{"formula": "Ca/Si co-substituted wurtzite GaN with cation-site fractions of 16.7% Ca and 16.7% Si", "case": "(0001) film under -2% biaxial strain, one quasirandom Ga32Ca8Si8N48 supercell, lowest of the unconstrained polarization-reversal paths found, 48 f.u. reversed", "xc": "HSE06 on r²SCAN+rVV10 geometries", "remark": "not checked against measurements", "ferroelectric switching barrier [meV per formula unit]": 78.3}
{"formula": "wurtzite ZnO with Ca on 8.33% of the cation sites", "case": "(0001) film at +3% biaxial strain, one quasi-random Zn44Ca4O48 cell, uniform polarization reversal through the layered hexagonal structure", "xc": "r2SCAN meta-GGA", "remark": "not checked against measurements", "ferroelectric switching barrier [meV per formula unit]": 98.0, "energy of the switched state relative to the initial state, with the dopant sites unchanged [meV per formula unit]": 0.0, "half of the polarisation reversal 2P_s along the c-axis [μC/cm2]": 66.5}
{"formula": "Ga/Gd co-substituted wurtzite AlN with cation-site fractions of 16.7% Ga and 16.7% Gd", "case": "stress-free, one Al32Ga8Gd8N48 SQS, homogeneous ferroelectric reversal along the path through the layered-hexagonal nonpolar reference", "xc": "HSE06 on r²SCAN+rVV10 geometries", "remark": "not checked against measurements", "ferroelectric switching barrier [meV per formula unit]": 288.4}
{"formula": "polar orthorhombic (Pca21) ZrO2 with Al on 12.5% of the cation sites and compensating vacancies on 3.12% of the O sites, with the dopants filling adjacent cation planes in turn, normal to the polar phase's b axis", "case": "stress-free, Zr28Al4O62 cell, uniform polarization reversal with oxygen crossing the cation planes, through Pbcm", "xc": "r2SCAN meta-GGA", "remark": "not checked against measurements; the polar phase is strongly distorted; includes an atom's hop to another site", "ferroelectric switching barrier [meV per formula unit]": 169.6, "energy of the switched state relative to the initial state, with the dopant sites unchanged [meV per formula unit]": 15.8, "half of the polarisation reversal 2P_s along the c-axis [μC/cm2]": 80.1}